Calculated properties

NaBaCdAs₂ (space group #12) by r2SCAN+rVV10 -> calculated minimum direct energy gap 0.28 eV